Calculated properties

| Formula | Space group | Case | Theory | Remark | Result |
|---|---|---|---|---|---|
| layered LiMoO2 | R-3m | (10-10) surface, 8.0 Å film | HSE12s | doubtful: it includes the strain energy of another functional's geometry | γ_surf 1.48 J/m² |
| FrIBrCl | R3m | neutral Cl interstitial, 32-atom cell | DD-RSH-CAM | - | calculated largest eigenvalue gap in the neighborhood of the Fermi level 3.056 eV; calculated energy gap between occupied and unoccupied states 3.056 eV; total magnetic moment per cell 1 μ_B; highest spin magnetic moment among all atomic sites 0.456 μ_B |
| tetragonal Ba6CaMg(100) surface | I4/mmm, No. 139 | d_slab = 6.4 Å | HSE12s | - | workfunction 2.35 eV |
| monoclinic HgSn3SbAs | P2_1/m, No. 11 | - | DFT (r2SCAN) | - | cell parameter a 8.789 Å; b-axis length 4.115 Å; unit-cell edge length c 8.949 Å; calculated density 7.739 g cm⁻³; mean nearest-neighbour distance 2.898 Å; ∠(a, c) of the conventional cell 92.77 deg |